DFT-r2SCAN gives GeMo2N4 [Aea2, #41] a density ρ of 6.63 g cm⁻³ and a crystal binding energy relative to isolated atoms of 5.22 eV per atom.

DFT-r2SCAN gives LaHf4Mo2 [Immm, #71] a density ρ of 11.01 g cm⁻³, a decomposition energy (negative if stable) of 200 meV/atom, a crystal binding energy relative to isolated atoms of 5.68 eV per atom and a density of states at the Fermi energy of 0.98 per eV per atom.